1. monoclinic Cu₉Sc₅Se₁₂ in Cm, #8: the study of doping limits (r2SCAN+rVV10, against HSE06's band edges) p-type pinning level E_pin − E_VBM -0.32 eV, n-type doping limit below the CBM 1.10 eV